According to HSE06 at r2SCAN's lattice, interstitial H next to interstitial O in hexagonal La2O3 [P-3m1] (charge -1, at a 6-fold site of O, C2h symmetry, local vibrational mode: the 3rd highest of 5) (remark: the structure may be metastable in r2SCAN) has a harmonic vibrational frequency (70-site supercell, single k-point) of 1058 cm-1. According to rev-vdW-DF2, the band of the rock of NH2 bonded to Hf and Si (one mode per cell) at the reacting site after the step N-H* + Hf(NEtMe)4 → N-Hf(NEtMe)3* + HNEtMe on α-cristobalite SiO2(101) surface with 4.9 NH2/nm² (1.6 nm² cell) (remark: such values missed their lab check in r2SCAN+rVV10; one of several forms of this termination; the product may have lower forms; less sure, as it couples to atoms that were held) has a harmonic frequency ω of 490 cm-1. According to r2SCAN+rVV10, the band of the umbrella of CH3 bonded to N (mixed with the antisymmetric deformation of CH3 bonded to Si; 2 modes per cell) at the reacting site after the step SiMe3(NMe2) → SiMe3* + NMe2* on bare MgO(100) (1.4 nm² cell) (remark: such values missed their lab check in r2SCAN+rVV10; the product may have lower forms) has an intensity-weighted mean harmonic frequency of 1424 cm-1 and a harmonic wavenumber after deuteration (H → D) of 1134 cm-1. At the rev-vdW-DF2 level, the band of the Hf-F stretch of F bonded to Hf and Mo (mixed with the Mo-F stretch of F bonded to Hf and Mo; the 2nd highest in wavenumber of 3 such; one mode per cell) at the reacting site after the step MoF6 → MoF5* + F* on clean monoclinic HfO2(-111) surface (1.3 nm² cell) (remark: such values missed their lab check in r2SCAN+rVV10; other bonds also changed, which the equation doesn't show; the product may have lower forms) shows a harmonic frequency ω of 446 cm-1. According to r2SCAN+rVV10, the band of the antisymmetric Hf-O stretch of O bonded to Hf and Si (mixed with the Si-O stretch of O bonded to Hf and Si; one mode per cell) at the reacting site after the step O-H* + O-HfCl3* → (O)2HfCl2* + HCl (earlier: HfCl4 binds at O-H and loses Cl as HCl) on (2×1)-reconstructed Si(100) surface with each dimer capped by one OH and one H and all OH on the same side of the row (1.2 nm² cell) (remark: the product may have lower forms) has a harmonic frequency ω of 535 cm-1 and a harmonic wavenumber after deuteration (H → D) of 535 cm-1. At the DFT (PBEsol) level, the band of the B-F stretch of F bonded to B (one mode per cell) at the reacting site before the step F* + BF2* → BF3 (earlier: BF3 dissociates at its bond to F) on bare (110)-oriented Mo (1.1 nm² cell) (remark: such values missed their lab check in r2SCAN+rVV10) shows a harmonic frequency ω of 1191 cm-1. At the DFT (PBEsol) level, the band of the bend of OH bonded to Ga and In (the 3rd highest in wavenumber of 4 such; 2 modes per cell) at the reacting site before the step O-H* + O-AlCl2* → (O)2AlCl* + HCl (earlier: AlCl3 monomer binds at O-H and loses Cl as HCl) on a-InGaZnO4 (6.9 OH/nm²) (1.2 nm² cell) (remark: such values missed their lab check in r2SCAN+rVV10; one small patch, and a learned potential made the glass; other bonds also changed, which the equation doesn't show) shows an intensity-weighted mean harmonic frequency of 841 cm-1. According to r2SCAN+rVV10, the band of the Al-N stretch of NH2 bonded to Al (the higher in wavenumber of 2 such; one mode per cell) at the reacting site before the step N-H* + HfCl4 → N-HfCl3* + HCl on AlN(10-10) slab with a single H adsorbed on every top-layer N and a single NH2 on every top-layer Al (0.9 nm² cell) (remark: less sure, as it couples to atoms that were held) has a harmonic frequency ω of 764 cm-1 and a harmonic wavenumber after deuteration (H → D) of 720 cm-1. According to rev-vdW-DF2, the band of the bend of CH bonded to two C and Ru (the 6th highest in wavenumber of 6 such; 3 modes per cell) at the reacting site after the step RuCp2 → Ru(C5H5)* + C5H5* on bare (111)-oriented Ir (1.0 nm² cell) (remark: such values missed their lab check in r2SCAN+rVV10; the product may have lower forms) has an intensity-weighted mean harmonic frequency of 777 cm-1. At the r2SCAN meta-GGA level, the magnesium-hydrogen pair (Mg_{Ga}–H_{i}) in zincblende gallium(III) arsenide (charge 0, Cs symmetry, local vibrational mode: the 5th highest of 5, shared by the defect's Mg and H) (remark: the cell may be too small) shows a harmonic frequency ω of 348 cm-1 and a harmonic frequency with ²⁶Mg replacing ²⁴Mg at the defect's Mg site of 344 cm-1. At the PBEsol at r2SCAN's lattice level, S on N's site next to a vacancy of Ga in wurtzite GaN [P63mc] (charge +1, C3v symmetry, local vibrational mode: the only one, 2-fold degenerate, in a phonon gap) (remark: its lab check passed, but had no case like this; the ground state's spin is unsure) shows a harmonic frequency ω of 332 cm-1. At the PBEsol at r2SCAN's lattice level, the chlorine-hydrogen pair (Cl_{O}–H_{i}) in cuprite copper(I) oxide (charge -2, C1 symmetry, local vibrational mode: the 2nd highest of 3, mainly a stretch of Cu-H) (remark: the structure may be metastable in r2SCAN) shows a harmonic frequency ω of 1129 cm-1.